Calculated properties

SrLaCuTe2Se (Cmcm) was studied in r²SCAN+rVV10, where its root mean square displacement (RMSD) of Sr along the crystallographic a axis at 298 K equals 0.099 Å, its root-mean-square displacement of strontium atoms along b at 298 K equals 0.113 Å, its rms thermal displacement of Sr atoms parallel to c at 298 K equals 0.149 Å, its root mean square displacement (RMSD) of La along the crystallographic a axis at 298 K equals 0.088 Å, its root-mean-square displacement of lanthanum atoms along b at 298 K equals 0.107 Å and its rms thermal displacement of La atoms parallel to c at 298 K equals 0.091 Å.
bismuth(III) arsenate (I41/a) was studied in r2SCAN meta-GGA, where its rms thermal displacement of Bi atoms parallel to c at 298 K equals 0.095 Å, its root-mean-square displacement of bismuth perpendicular to the c axis at 298 K equals 0.090 Å, its rms thermal displacement of As atoms parallel to c at 298 K equals 0.074 Å, its root-mean-square displacement of arsenic perpendicular to the c axis at 298 K equals 0.064 Å, its rms thermal displacement of O atoms parallel to c at 298 K equals 0.092 Å and its root-mean-square displacement of oxygen perpendicular to the c axis at 298 K equals 0.091 Å.
KAlBr4 (Pnna) was studied in r²SCAN+rVV10, where its root mean square displacement (RMSD) of K along the crystallographic a axis at 298 K equals 0.170 Å, its root-mean-square displacement of potassium atoms along b at 298 K equals 0.198 Å, its rms thermal displacement of K atoms parallel to c at 298 K equals 0.198 Å, its root mean square displacement (RMSD) of Al along the crystallographic a axis at 298 K equals 0.144 Å, its root-mean-square displacement of aluminum atoms along b at 298 K equals 0.175 Å and its rms thermal displacement of Al atoms parallel to c at 298 K equals 0.160 Å.
K2Te2 (P-62m) was studied in r²SCAN+rVV10, where its rms thermal displacement of K atoms parallel to c at 298 K equals 0.180 Å, its root-mean-square displacement of potassium perpendicular to the c axis at 298 K equals 0.167 Å, its rms thermal displacement of Te atoms parallel to c at 298 K equals 0.137 Å and its root-mean-square displacement of tellurium perpendicular to the c axis at 298 K equals 0.185 Å.
Within r2SCAN meta-GGA, CaTi4(AsO4)6 (R-3) is found to have an rms thermal displacement of O atoms parallel to c at 298 K of 0.117 Å and a root-mean-square displacement of oxygen perpendicular to the c axis at 298 K of 0.110 Å.
the yttrium indium sulfide YIn3S6 (P21/m) was studied in r2SCAN meta-GGA, where its root mean square displacement (RMSD) of S along the crystallographic a axis at 298 K equals 0.094 Å, its root-mean-square displacement of sulfur atoms along b at 298 K equals 0.095 Å and its rms thermal displacement of S atoms parallel to c at 298 K equals 0.098 Å.
lithium tetrafluoroaurate (C2/c) was studied in r2SCAN meta-GGA, where its root mean square displacement (RMSD) of Li along the crystallographic a axis at 298 K equals 0.134 Å, its root-mean-square displacement of lithium atoms along b at 298 K equals 0.162 Å, its rms thermal displacement of Li atoms parallel to c at 298 K equals 0.130 Å, its root mean square displacement (RMSD) of Au along the crystallographic a axis at 298 K equals 0.108 Å, its root-mean-square displacement of gold atoms along b at 298 K equals 0.110 Å and its rms thermal displacement of Au atoms parallel to c at 298 K equals 0.102 Å.
monoclinic bismuth chromite was studied in r²SCAN+U, where its root mean square displacement (RMSD) of O along the crystallographic a axis at 298 K equals 0.084 Å, its root-mean-square displacement of oxygen atoms along b at 298 K equals 0.084 Å and its rms thermal displacement of O atoms parallel to c at 298 K equals 0.086 Å.
Within r2SCAN meta-GGA, kesterite Ag2ZnGeS4 is found to have an rms thermal displacement of Ag atoms parallel to c at 298 K of 0.179 Å, a root-mean-square displacement of silver perpendicular to the c axis at 298 K of 0.170 Å, an rms thermal displacement of Zn atoms parallel to c at 298 K of 0.125 Å, a root-mean-square displacement of zinc perpendicular to the c axis at 298 K of 0.124 Å, an rms thermal displacement of Ge atoms parallel to c at 298 K of 0.101 Å and a root-mean-square displacement of germanium perpendicular to the c axis at 298 K of 0.099 Å.
MnHf(AsO4)2 (I-4m2) was studied in r²SCAN+U, where its rms thermal displacement of O atoms parallel to c at 298 K equals 0.077 Å and its root-mean-square displacement of oxygen perpendicular to the c axis at 298 K equals 0.094 Å.
Within r2SCAN meta-GGA, Al4As2O9 (Pbam) is found to have a root mean square displacement (RMSD) of O along the crystallographic a axis at 298 K of 0.077 Å, a root-mean-square displacement of oxygen atoms along b at 298 K of 0.076 Å and an rms thermal displacement of O atoms parallel to c at 298 K of 0.071 Å.
Within r2SCAN meta-GGA, Ca2Mn2O2SeS (Cm) is found to have a root mean square displacement (RMSD) of S along the crystallographic a axis at 298 K of 0.106 Å, a root-mean-square displacement of sulfur atoms along b at 298 K of 0.091 Å and an rms thermal displacement of S atoms parallel to c at 298 K of 0.097 Å.
the gadolinium lutetium sulfide GdLu3S6 (P21/m) was studied in r2SCAN meta-GGA, where its root mean square displacement (RMSD) of Gd along the crystallographic a axis at 298 K equals 0.083 Å, its root-mean-square displacement of gadolinium atoms along b at 298 K equals 0.077 Å, its rms thermal displacement of Gd atoms parallel to c at 298 K equals 0.085 Å, its root mean square displacement (RMSD) of Lu along the crystallographic a axis at 298 K equals 0.088 Å, its root-mean-square displacement of lutetium atoms along b at 298 K equals 0.081 Å and its rms thermal displacement of Lu atoms parallel to c at 298 K equals 0.083 Å.
CaYO(BO3) (Pnma) was studied in r2SCAN meta-GGA, where its root mean square displacement (RMSD) of B along the crystallographic a axis at 298 K equals 0.073 Å, its root-mean-square displacement of boron atoms along b at 298 K equals 0.079 Å, its rms thermal displacement of B atoms parallel to c at 298 K equals 0.073 Å, its root mean square displacement (RMSD) of O along the crystallographic a axis at 298 K equals 0.079 Å, its root-mean-square displacement of oxygen atoms along b at 298 K equals 0.096 Å and its rms thermal displacement of O atoms parallel to c at 298 K equals 0.084 Å.
Within r²SCAN+rVV10, Cs2UO2Br4 (P21/c) is found to have a root mean square displacement (RMSD) of O along the crystallographic a axis at 298 K of 0.168 Å, a root-mean-square displacement of oxygen atoms along b at 298 K of 0.189 Å, an rms thermal displacement of O atoms parallel to c at 298 K of 0.174 Å, a root mean square displacement (RMSD) of Br along the crystallographic a axis at 298 K of 0.195 Å, a root-mean-square displacement of bromine atoms along b at 298 K of 0.182 Å and an rms thermal displacement of Br atoms parallel to c at 298 K of 0.185 Å.
the cobalt manganese tungsten oxide CoMnWO6 (P-31c) was studied in r²SCAN+U, where its rms thermal displacement of O atoms parallel to c at 298 K equals 0.074 Å and its root-mean-square displacement of oxygen perpendicular to the c axis at 298 K equals 0.071 Å.
Within r2SCAN meta-GGA, Sr2ZnAsN (P21/m) is found to have a root mean square displacement (RMSD) of As along the crystallographic a axis at 298 K of 0.092 Å, a root-mean-square displacement of arsenic atoms along b at 298 K of 0.081 Å, an rms thermal displacement of As atoms parallel to c at 298 K of 0.109 Å, a root mean square displacement (RMSD) of N along the crystallographic a axis at 298 K of 0.086 Å, a root-mean-square displacement of nitrogen atoms along b at 298 K of 0.096 Å and an rms thermal displacement of N atoms parallel to c at 298 K of 0.106 Å.
Within r2SCAN meta-GGA, LiSmP4O12 (C2/c) is found to have a root mean square displacement (RMSD) of P along the crystallographic a axis at 298 K of 0.076 Å, a root-mean-square displacement of phosphorus atoms along b at 298 K of 0.076 Å, an rms thermal displacement of P atoms parallel to c at 298 K of 0.080 Å, a root mean square displacement (RMSD) of O along the crystallographic a axis at 298 K of 0.103 Å, a root-mean-square displacement of oxygen atoms along b at 298 K of 0.098 Å and an rms thermal displacement of O atoms parallel to c at 298 K of 0.101 Å.
Within r2SCAN meta-GGA, Ba2Sc2O5 (Ima2) is found to have a root mean square displacement (RMSD) of Ba along the crystallographic a axis at 298 K of 0.076 Å, a root-mean-square displacement of barium atoms along b at 298 K of 0.085 Å, an rms thermal displacement of Ba atoms parallel to c at 298 K of 0.089 Å, a root mean square displacement (RMSD) of Sc along the crystallographic a axis at 298 K of 0.082 Å, a root-mean-square displacement of scandium atoms along b at 298 K of 0.072 Å and an rms thermal displacement of Sc atoms parallel to c at 298 K of 0.071 Å.
Within r2SCAN meta-GGA, Tb(SO4)F·H2O (P21/c) is found to have a root mean square displacement (RMSD) of F along the crystallographic a axis at 298 K of 0.108 Å, a root-mean-square displacement of fluorine atoms along b at 298 K of 0.088 Å and an rms thermal displacement of F atoms parallel to c at 298 K of 0.104 Å.
Ca2NiTeO6 (P21/c) was studied in r²SCAN+U, where its root mean square displacement (RMSD) of Te along the crystallographic a axis at 298 K equals 0.054 Å, its root-mean-square displacement of tellurium atoms along b at 298 K equals 0.053 Å, its rms thermal displacement of Te atoms parallel to c at 298 K equals 0.054 Å, its root mean square displacement (RMSD) of O along the crystallographic a axis at 298 K equals 0.080 Å, its root-mean-square displacement of oxygen atoms along b at 298 K equals 0.081 Å and its rms thermal displacement of O atoms parallel to c at 298 K equals 0.081 Å.
the magnesium zinc sulfide MgZnS2 (P-4m2) was studied in r2SCAN meta-GGA, where its rms thermal displacement of Mg atoms parallel to c at 298 K equals 0.108 Å, its root-mean-square displacement of magnesium perpendicular to the c axis at 298 K equals 0.108 Å, its rms thermal displacement of Zn atoms parallel to c at 298 K equals 0.110 Å, its root-mean-square displacement of zinc perpendicular to the c axis at 298 K equals 0.109 Å, its rms thermal displacement of S atoms parallel to c at 298 K equals 0.098 Å and its root-mean-square displacement of sulfur perpendicular to the c axis at 298 K equals 0.099 Å.
the aluminum titanium bromide Al2TiBr8 (C2/c) was studied in r²SCAN+U+rVV10, where its root mean square displacement (RMSD) of Br along the crystallographic a axis at 298 K equals 0.172 Å, its root-mean-square displacement of bromine atoms along b at 298 K equals 0.180 Å and its rms thermal displacement of Br atoms parallel to c at 298 K equals 0.155 Å.
the bismuth indium selenide BiIn2Se4 (P4/nnc) was studied in r²SCAN+rVV10, where its rms thermal displacement of Bi atoms parallel to c at 298 K equals 0.124 Å, its root-mean-square displacement of bismuth perpendicular to the c axis at 298 K equals 0.125 Å, its rms thermal displacement of In atoms parallel to c at 298 K equals 0.098 Å, its root-mean-square displacement of indium perpendicular to the c axis at 298 K equals 0.146 Å, its rms thermal displacement of Se atoms parallel to c at 298 K equals 0.128 Å and its root-mean-square displacement of selenium perpendicular to the c axis at 298 K equals 0.125 Å.
the silver indium sulfide AgIn5S8 (P-42m) was studied in r²SCAN+rVV10, where its rms thermal displacement of Ag atoms parallel to c at 298 K equals 0.186 Å, its root-mean-square displacement of silver perpendicular to the c axis at 298 K equals 0.191 Å, its rms thermal displacement of In atoms parallel to c at 298 K equals 0.127 Å, its root-mean-square displacement of indium perpendicular to the c axis at 298 K equals 0.115 Å, its rms thermal displacement of S atoms parallel to c at 298 K equals 0.121 Å and its root-mean-square displacement of sulfur perpendicular to the c axis at 298 K equals 0.125 Å.
TmCoO3 (Pnma) was studied in r²SCAN+U, where its root mean square displacement (RMSD) of Tm along the crystallographic a axis at 298 K equals 0.055 Å, its root-mean-square displacement of thulium atoms along b at 298 K equals 0.060 Å, its rms thermal displacement of Tm atoms parallel to c at 298 K equals 0.061 Å, its root mean square displacement (RMSD) of Co along the crystallographic a axis at 298 K equals 0.049 Å, its root-mean-square displacement of cobalt atoms along b at 298 K equals 0.048 Å and its rms thermal displacement of Co atoms parallel to c at 298 K equals 0.050 Å.
SnGeVO6 (P42nm) was studied in r²SCAN+U, where its rms thermal displacement of Sn atoms parallel to c at 298 K equals 0.048 Å, its root-mean-square displacement of tin perpendicular to the c axis at 298 K equals 0.055 Å, its rms thermal displacement of Ge atoms parallel to c at 298 K equals 0.050 Å, its root-mean-square displacement of germanium perpendicular to the c axis at 298 K equals 0.056 Å, its rms thermal displacement of V atoms parallel to c at 298 K equals 0.050 Å and its root-mean-square displacement of vanadium perpendicular to the c axis at 298 K equals 0.059 Å.
SnVO2 (C2/m) was studied in r²SCAN+U, where its root mean square displacement (RMSD) of Sn along the crystallographic a axis at 298 K equals 0.097 Å, its root-mean-square displacement of tin atoms along b at 298 K equals 0.091 Å, its rms thermal displacement of Sn atoms parallel to c at 298 K equals 0.103 Å, its root mean square displacement (RMSD) of V along the crystallographic a axis at 298 K equals 0.066 Å, its root-mean-square displacement of vanadium atoms along b at 298 K equals 0.064 Å and its rms thermal displacement of V atoms parallel to c at 298 K equals 0.074 Å.
yttrium oxysulfate (C2/c) was studied in r2SCAN meta-GGA, where its root mean square displacement (RMSD) of Y along the crystallographic a axis at 298 K equals 0.077 Å, its root-mean-square displacement of yttrium atoms along b at 298 K equals 0.068 Å, its rms thermal displacement of Y atoms parallel to c at 298 K equals 0.069 Å, its root mean square displacement (RMSD) of S along the crystallographic a axis at 298 K equals 0.074 Å, its root-mean-square displacement of sulfur atoms along b at 298 K equals 0.066 Å and its rms thermal displacement of S atoms parallel to c at 298 K equals 0.070 Å.
gadolinium oxybromide (P4/nmm) was studied in r²SCAN+rVV10, where its rms thermal displacement of Gd atoms parallel to c at 298 K equals 0.101 Å, its root-mean-square displacement of gadolinium perpendicular to the c axis at 298 K equals 0.071 Å, its rms thermal displacement of O atoms parallel to c at 298 K equals 0.110 Å, its root-mean-square displacement of oxygen perpendicular to the c axis at 298 K equals 0.073 Å, its rms thermal displacement of Br atoms parallel to c at 298 K equals 0.108 Å and its root-mean-square displacement of bromine perpendicular to the c axis at 298 K equals 0.112 Å.
CaFe3O(PO4)3 (P21/m) was studied in r²SCAN+U, where its root mean square displacement (RMSD) of Ca along the crystallographic a axis at 298 K equals 0.095 Å, its root-mean-square displacement of calcium atoms along b at 298 K equals 0.087 Å, its rms thermal displacement of Ca atoms parallel to c at 298 K equals 0.089 Å, its root mean square displacement (RMSD) of Fe along the crystallographic a axis at 298 K equals 0.079 Å, its root-mean-square displacement of iron atoms along b at 298 K equals 0.066 Å and its rms thermal displacement of Fe atoms parallel to c at 298 K equals 0.076 Å.
Within r²SCAN+U, the yttrium iron oxide Y3FeO6 (Cmc21) is found to have a root mean square displacement (RMSD) of Y along the crystallographic a axis at 298 K of 0.065 Å, a root-mean-square displacement of yttrium atoms along b at 298 K of 0.067 Å, an rms thermal displacement of Y atoms parallel to c at 298 K of 0.063 Å, a root mean square displacement (RMSD) of Fe along the crystallographic a axis at 298 K of 0.077 Å, a root-mean-square displacement of iron atoms along b at 298 K of 0.070 Å and an rms thermal displacement of Fe atoms parallel to c at 298 K of 0.058 Å.